Simulation summary

bare Si(100) slab with p(2×2) buckled dimer rows, surface unit cell of 1.18 nm²
functional: HSE06//r²SCAN+rVV10
valence-band maximum (VBM) of the upper half-slab on the absolute vacuum scale: -5.50 eV
conduction band minimum of the slab's upper half relative to vacuum: -4.79 eV